Simulation summary

* MgPb3SnSe5 (R3m): DFT-r2SCAN electron effective mass 0.24 m0
* CsH2PO3S (Cm, #8): TPSS electron effective mass 0.45 m0
* ordered CdS0.2Se0.8 (R3m, #160): DFT-PBEsol electron effective mass 0.06 m0
* SnSrN2O8 (C2/m, #12): DFT-r2SCAN electron effective mass 0.65 m0